First-principles data

formula, symmetry, case, functional, "shortest Ti–Al bond length, q = +1 [angstrom]"
Al4Sb3As, P-43m, "interstitial Ti, an ordered alloy", r2SCAN+rVV10, 2.79